| formula | case | theory | remark | log10 of the net rate per site in s⁻¹, ignoring competing reactions (150 °C) | log10 of the net rate per site in s⁻¹, ignoring competing reactions (250 °C) | log10 of the net rate per site in s⁻¹, ignoring competing reactions (350 °C) | log10 of the net rate per site in s⁻¹, ignoring competing reactions (450 °C) |
|---|---|---|---|---|---|---|---|
| bare Cu(111) surface | reaction C2H5O* → C2H5* + O* at a full inhibitor layer of ethanol (bound by EtOH → C2H5O* + ½ H2; 4.7 per nm²), 1.48 nm² surface unit cell | transition-state theory on r²SCAN+rVV10 | this method missed its lab check on layers' densities and losses; the product can fall back, so it assumes a further step that takes 1 s; the products may lie far above their lowest places; with estimated vibrations | -8.9 | -7.1 | -5.9 | -5.1 |